r2SCAN+rVV10 run on a single Ru adatom on Cu(100) with Ag in a quarter of its top layer (remark: this method missed its lab check on metal adatoms; the added element's arrangement is assumed; one such structure, met by chance) finished: adsorption energy from the free atom, once it has entered or rearranged the surface = -4.687 eV